DFT results

We ran r2SCAN on the Σ3 (111)[1-10] symmetric tilt grain boundary in fluorite CoSi2 (pulled along its normal at 0 K with the lateral lattice held, 30-site bicrystal 3.8 Å across at its narrowest with boundaries 15 Å apart, 450 eV cutoff) (remark: a lower structure of the boundary may exist; the cell has a further fault beside this boundary) and found that its mean lateral stress (at the highest normal stress, tension positive) is 9.2 GPa and its shear stress on the boundary plane (at the highest normal stress) is 0.0 GPa.